| Formula | Symmetry | System | Method | Remark | Result |
|---|---|---|---|---|---|
| Bi$_{4}$As$_{2}$Se$_{3}$ | P$\bar{3}$m1 | tin substitutional on arsenic ($\mathrm{Sn_{As}}$), 1 in 8 | DFT-LDA | doubtful: it includes the strain energy of another functional's geometry | energy of substitution 0.85 eV |
| BaSnNb$_{2}$O$_{8}$ | C2/m | - | hybrid DFT (HSE06) | - | separation of the closest pair of atoms 1.770 Å |